Crystal & Space group & System & Method & Remark & Result \\
\hline
H/Si(100)-(2×1) (1 ML, one H per dimer atom) & - & C atom (in C5H7NiO2; bonded to O and 2 C; one of 2 alike) of the adsorbed product of the step Si-H* + Ni(acac)2 → Si-Ni(acac)* + Hacac, θ = 0.85 nm⁻² & PBEsol ΔSCF on r2SCAN+rVV10 geometries & not checked against measurements; the product may have lower forms; less sure, as electrons probably drifted into a level that the hole pulls down & core-level C 1s binding-energy shift (relative to C bonded to O and 2 C in gaseous Ni(acac)2) -1.14 eV \\
CH3OH* → CH3* + OH* on Co/Si-terminated CoSi2(110) & - & - & harmonic transition-state theory on rev-vdW-DF2 & this method missed its lab check on barriers & base-10 logarithm of the forward reaction rate constant in s⁻¹ at 200 °C 2.9; base-10 logarithm of the forward reaction rate constant in s⁻¹ at 300 °C 4.9; base-10 logarithm of the forward reaction rate constant in s⁻¹ at 400 °C 6.3; common logarithm of the rate constant of the back reaction in s⁻¹ per site, at 300 °C and unit coverages -7.3; reactive sticking coefficient at 300 °C (log10) -6.0 \\
indium gallium oxide (amorphous, 1 In per 5 Ga) & - & O atom (bonded to 1 In and 2 Ga; 3.65 Å from the defect) at an O vacancy holding one H (charge -1; as H on metal; the missing O was bonded to 4 Ga; nearest metals Ga at 1.4 Å, Ga at 1.8 Å, Ga at 2.3 Å, Ga at 2.5 Å and Ga at 3.3 Å) & r²SCAN & such values missed their lab check; a learned potential made the glass; it may ionize in a larger cell; metals trap two of the electrons, and in HSE06 such forms are almost never as stable as charge +1 & ¹⁷O C_Q 4.86 MHz; asymmetry parameter of the nuclear quadrupole interaction 0.86 \\
interstitial-type H defect near the interface of an orthorhombic Hf0.5Zr0.5O2(100) layer on non-crystalline SiO2 & - & 2.3 Å into the orthorhombic Hf0.5Zr0.5O2 from interface 1, bonded to 1 O at charge +1, bonded to 1 Si at charge -1, Fermi level at the VBM of orthorhombic Hf0.5Zr0.5O2, against H2 molecules & HISS & one site in one model; its depth differs with its charge; not checked against measurements & formation energy (q = +1) -3.31 eV; formation energy (q = -1) 4.97 eV \\
gaseous B(vinyl)3 & - & name: trivinylborane & binary-encounter-Bethe (BEB) theory on G0W0 levels//ωB97X-D3(BJ) & this method missed its lab check & maximum total electron ionization cross section σ_max 17.9 Å² \\
β-Si3N4(0001) with 6.0 OH and 6.0 NH per nm² & - & band of the bend of OH bonded to Si (2 modes per cell) at the reacting site before the step O-H* + SiMe3(NMe2) → O-SiMe3* + HNMe2, 1.5 nm² cell & GGA-PBEsol & such values missed their lab check in r2SCAN+rVV10 & mean harmonic wavenumber weighted by IR intensity 1039 cm^-1 \\
bare (110) face of GaAs & - & O atom (bonded to O, and to As of the surface) of intact adsorbed O3, θ = 0.74 nm⁻² & HSE06 ΔSCF on r2SCAN+rVV10 geometries & not checked against measurements; at best metastable, as a reacted form is lower; a bond of the surface opens; less sure, as electrons probably drifted into a level that the hole pulls down & O 1s BE shift (reference: O attached to O in O3 vapor) -4.62 eV \\
a-In–Ga–Zn–O with cation ratio In:Ga:Zn = 4:1:1 & - & O atom (bonded to 2 In and 1 Ga; to 3 In and 1 Ga without the defect; 2.63 Å from the defect) at interstitial H (charge -1; as a hydroxyl; nearest metals In at 2.6 Å, In at 2.7 Å, In at 2.8 Å, Zn at 3.2 Å and In at 3.2 Å) & r²SCAN & not checked against measurements; a learned potential made the glass; it may ionize in a larger cell; metals trap two of the electrons, and in HSE06 such forms are almost never as stable as charge +1; without the cell's charged background, about 0.2 eV higher per unit of positive charge; with the core hole its sign may differ & initial-state O 1s core-level binding energy shift relative to the O average in the defect-free film -0.01 eV; change in the atom's initial-state O 1s binding energy on introducing the defect -0.55 eV \\
amorphous InGaZnO4 with 6.9 OH per nm² & - & band of the Zr-Cl stretch of Cl bonded to Zr (one mode per cell) at the reacting site before the step O-ZrCl3* + H2O → O-ZrCl2(OH)* + HCl (earlier: ZrCl4 binds at O-H and loses Cl as HCl), 1.2 nm² cell & rev-vdW-DF2 & such values missed their lab check in r2SCAN+rVV10; one small patch, and a learned potential made the glass; other bonds also changed, which the equation doesn't show & harm. freq. 402 cm^-1 \\
AlN (P63mc) with S on 1.39% of the N sites (6.7×10²⁰ cm⁻³) & - & periodic array of neutral dopants, at the undoped r2SCAN lattice, site symmetry m, no spin-orbit coupling & LAK on r2SCAN geometries & not checked against measurements & electron–dopant scattering potential (rms matrix element × cell volume) for states 0.42 Å⁻¹ apart and 0.50 eV from the band edge 87 eV Å³ \\
4H-silicon carbide & P63mc & F-Ti pair (F_C–Ti_Si), 4H polytype, charge 0, spin 1/2, on the hexagonal site of Si and the quasi-cubic site of C, about Cs symmetry, nucleus: Si with 4 C at 1.86 to 1.91 Å, 3.09 Å from the atom with the most spin, mean of 2 alike & r2SCAN on HSE06 geometries & the isotropic part lacks core polarization & ²⁹Si isotropic hyperfine coupling constant -9.94 MHz; b(²⁹Si) (A∥ = a + 2b) 0.36 MHz \\
tetragonal KNbO3(001) thin film (space group P4mm) with iron (001) top and bottom electrodes shorted together & - & thickness 17 cation planes, terminated by KO, body-centered cubic iron strained to match the ferroelectric, abrupt junctions, single-domain state & PBEsol on r2SCAN+rVV10 geometries & the same calculation in r2SCAN+rVV10 missed its lab check; sensitive to the k-mesh; carriers spilled into the film in r2SCAN+rVV10, so barriers and fields reflect a pinned band edge, not the interface; includes any change in the interface's bonding & n-type SBH difference between polarization states (away from minus toward the electrode) 0.69 eV \\
2H-MoTe2 (P63/mmc) with Sn on 4.17% of the Mo sites (5.4×10²⁰ cm⁻³) & - & bulk layered crystal, periodic array of neutral dopants, at the undoped r2SCAN+rVV10 lattice, no spin-orbit coupling & TASK on r2SCAN+rVV10 geometries & not checked against measurements & CBM energy of the doped crystal relative to the pristine CBM, after alignment at the host cores 0.025 eV; spectral weight P_Km(k) of the conduction band edge state 65 %; Sn character at the bottom of the conduction band 0.9 %; E_c(minority spin) − E_c(majority spin) 0.109 eV \\
monoclinic zirconium dioxide & P21/c & Ir-for-Zr substitution (Ir_Zr), M_tot = 3 μ_B at q = +2, M_tot = 2 μ_B at q = +1 & HSE & the spin is unsure; the host also self-traps holes; such energies were too low in their lab check & vertical emission energy for radiative hole capture at charge state +1 0.28 eV; Franck-Condon photoionization energy for hole release from charge +2 1.97 eV \\
cubic tantalum mononitride & Fm-3m & freestanding [100]-oriented nanowire, 0.74 nm in diameter,, longitudinal transport at 300 K, one 18-atom Ta9N9 unit per period & PBEsol + non-self-consistent spin-orbit coupling on rescaled r2SCAN geometries & not checked against measurements & conductance in the ballistic limit (Fermi energy shifted by -0.2 eV) 5.98 G₀; conductance in the ballistic limit (Fermi energy shifted by -0.1 eV) 6.00 G₀; conductance in the ballistic limit (Fermi energy shifted by +0.1 eV) 5.91 G₀; conductance in the ballistic limit (Fermi energy shifted by +0.2 eV) 5.23 G₀ \\
the reactant complex of the gas-phase protolysis Nb(NH2)3F2 + NH3 → Nb(NH2)4F + HF & - & singlet & PBE0-D3(BJ)//ωB97X-D3(BJ) & not checked against measurements & ΔH(298 K) relative to separated reactants -54.4 kJ/mol \\
bare monoclinic HfO2(-111) & - & ligand transfer O* + BBr3 → O-BBr2* + Br*, which hands Br to a top Hf atom (originally bonded to 6 O), 1.31 nm² cell & r2SCAN+rVV10 & - & ΔZPE of activation from the adsorbed state 0.00 eV \\
cleavage of Ge–O in Ge(GeH3)2(OH)–OGeH3 by OH⁻ (aq.), native Ge oxide cluster model & - & associative pathway, 3 additional explicit waters, etchant concentration 1 mol/L & ωB97M-V/SMD//B3LYP-D4 & this method missed its lab check & Gibbs energy of activation at 25 °C taken as the largest increase from the reactants or any preceding minimum 39.6 kJ/mol; log10 k (Eyring, per bond, k in s⁻¹, 25 °C, 1 M etchant) 5.9; log_10 of the second-order transition-state theory rate constant per bond in M⁻¹ s⁻¹ (25 °C, dilute limit) 5.9 \\
substitutional Ti at the Si site near the interface between SiO2 and the polar faces of 4H-SiC & - & interface 2: SiO2 on C-face 4H-SiC(000-1), depth in SiC: 1.3 Å, nearest neighbors of site: 4 C & HSE & one site in one model; a metastable level; includes a wider rearrangement of the stack; its depth differs with its charge; includes rebonding & optical charge-transition level from charge -2 to -1, relative to the 4H-SiC VBM 1.30 eV; E_rel (q: -2 → -1, after the vertical transition) 1.08 eV; mass-weighted structural difference between the equilibrium geometries in charge states -1 and -2 15.7 amu^½ Å \\
one Mn atom adsorbed on the Pt(111) slab with an applied equibiaxial tensile strain of 1.5% & - & - & r2SCAN+rVV10 & this method missed its lab check on metal adatoms; the slab's magnetism may be an artefact & adatom adsorption energy, E_ads = E(slab+atom) − E(slab) − E(atom) -4.301 eV \\
Ba-doped SrTiO3 perovskite (4 Ba replacing Sr per 8 f.u.) & - & one quasi-random cell, (111) film clamped to the lattice of SrRuO3, space group Cc, pseudocubic axes a ≤ b ≤ c & r2SCAN+rVV10 & this method missed its lab check; for one orientation of the dopants; the cell is polar, so this may be a frozen ferroelectric's response; r2SCAN+rVV10 missed a lab check of how strain shifts anatase's soft mode; omits the quantum motion that keeps real SrTiO3 non-polar & soft-mode frequency along the a axis 140 cm^-1; b-axis soft-mode frequency 140 cm^-1; soft TO mode frequency for E ∥ c 107 cm^-1; soft-mode fraction of the ionic dielectric constant along a 0.36; ratio of the soft-mode dielectric strength to the ionic permittivity along b 0.36; ratio of the soft-mode dielectric strength to the ionic permittivity along c 0.21 \\
monolayer of In2SeTe2 adopting the α-In2Se3 structure, layer sequence Te–In–Se–In–Te from top to bottom & - & in a form that is polar, but stacked as AbBaC, on its own relaxed lattice & r2SCAN+rVV10 & not checked against measurements & total energy minus that of the polar structure 13.86 meV per 5-atom cell \\
hexagonal cobalt & P63/mmc & (0001) cleavage through a layer of substitutional V on Co sites, V areal density 4.78 nm⁻², i.e. 1 per 4 in-plane primitive cells, uncharged cell, interlayer spacing 1.98 Å at the cut & r2SCAN on rescaled PBEsol geometries & not checked against measurements & relative change in cohesive strength vs. the pure crystal (estimated at the separation where the PBEsol traction peaks) -3.9 % \\
reaction Rh(C2H4)2(Cp)* → Rh(C2H4)2* + (Cp)* on Rh(211) precovered with 11.2 H per nm² & - & A = 1.78 nm² & harmonic transition-state theory on optB88-vdW//rev-vdW-DF2 & the same calculation in rev-vdW-DF2 missed its lab check on clean surfaces' barriers; no saddle, as the path falls straight to the products; may be too fast, as any rise to the separated fragments isn't counted & log10 of the reactive sticking coefficient at 300 °C, neglecting site blocking by the layer 0.0 \\
activated complex in the gas-phase protolytic reaction between SiCl(CH3)3 and PH3 that yields CH3SiCl(CH3)PH2 and CH4 & - & reaction path with spin multiplicity 1 & ωB97X-D3(BJ) & - & r(Si–C) for the bond being broken 2.15 Å; Si–C Mayer BO (bond being broken) 0.60; r(H–P) for the bond being broken 1.94 Å; H–P Mayer BO (bond being broken) 0.31; length of the forming Si–P bond 2.58 Å; MBO(Si···P) for the bond being formed 0.59 \\
α-cristobalite SiO2(101) with 4.9 single silanols per nm² & - & reaction Sn-O-H* + GaMe3 → Sn-O-GaMe2* + CH4 (next cycle's ligand exchange; following O-H* + SnCl4 → O-SnCl3* + HCl and then O-SnCl3* + H2O → O-SnCl2(OH)* + HCl and then O-SnCl2(OH)* + H2O → O-SnCl(OH)2* + HCl and then O-SnCl(OH)2* + H2O → O-Sn(OH)3* + HCl; the grafted Sn is bonded to one O and one OH of the surface), 1.63 nm² cell & r2SCAN+rVV10 & the starting surface has a lower form; charges from the smooth valence density & Bader atomic charge on the reacting O centre at the saddle point -1.19 e; Bader atomic charge on the reacting H centre at the saddle point 0.44 e; Bader atomic charge on the reacting Ga centre at the saddle point 1.40 e; Bader atomic charge on the reacting C centre at the saddle point -0.46 e \\
the reaction Ni(CH2CHCH2)(Cp)* → Ni(Cp)* + CH2CHCH2* on Ni/Si-terminated NiSi(111) precovered with 1.9 (Cp) per nm² & - & 1.54 nm² cell & harmonic transition-state theory on rev-vdW-DF2 & this method missed its lab check on clean surfaces' barriers; DFT didn't follow the whole path; may be too fast, as any rise to the separated fragments isn't counted & base-10 logarithm of the forward reaction rate constant in s⁻¹ at 200 °C 10.4; base-10 logarithm of the forward reaction rate constant in s⁻¹ at 300 °C 11.0; base-10 logarithm of the forward reaction rate constant in s⁻¹ at 400 °C 11.3; log10 of the reactive sticking coefficient at 300 °C, neglecting site blocking by the layer 0.0 \\
near-interface Ge dangling bond with three Ge back-bonds at HfO2/Ge(001) & - & 0.7 Å into the Ge from interface 2, the lower (001) face of Ge against HfO2, total charge +1, reaction: Ge-H → bare Ge + H in a nearby bond & r2SCAN + transition-state theory with a kT/h prefactor & one path at one site in one model; an end point may not be fully relaxed; the path dips below its end; a carrier stays in the bands, so the reacting atoms have another charge; not checked against measurements & base-10 logarithm of the reverse rate constant (s⁻¹) including zero-point energy at 125 °C 8.8; base-10 logarithm of the reverse rate constant (s⁻¹) including zero-point energy at 400 °C 10.7 \\
CuAu-I ordered In0.5Ga0.5As & - & Si-H pair (Si_In–H_i), In and Ga in alternate (001) planes (the real alloy is mostly random), charge 0, Cs symmetry, atom: the defect's Si, with 1 H and 4 As as neighbours & r²SCAN & - & largest principal self-force constant with all other atoms frozen 14.1 eV/Å²; on-site force constant along the intermediate principal axis (all other atoms fixed) 13.1 eV/Å²; self-force constant along the softest principal axis with the rest of the lattice frozen 12.6 eV/Å² \\
gaseous SnClI3 & - & name: chlorotriiodotin & G0W0@ωB97X-D3(BJ)//ωB97X-D3(BJ) & - & binding energy of occupied level 1 counted down from the HOMO, degenerate levels counted once 10.2 eV \\
trigonal ditantalum nitride & P-3m1 & self-supporting film (orientation (0001), thickness 2.94 nm), atomic layers: 18, termination: Ta on N (both surfaces), as-cut outer layer spacing: 1.26 Å & r²SCAN & - & geometry-optimised interlayer separation (layers 1 and 2 from the top) 1.235 Å; geometry-optimised interlayer separation (layers 2 and 3 from the top) 1.232 Å; geometry-optimised interlayer separation (layers 3 and 4 from the top) 2.369 Å \\
Mg-doped CaTiO3 perovskite (1 Mg replacing Ca per 8 f.u.) & - & σ = 0, Pm, pseudocubic axes sorted a ≤ b ≤ c & r2SCAN+rVV10 & not checked against measurements; the perovskite cell's tilts and polarity may come from its cation order & mean angle subtended at a shared anion by adjacent octahedral cations 151.8 degrees; maximum deviation of the cell angles from 90° 1.1 degrees \\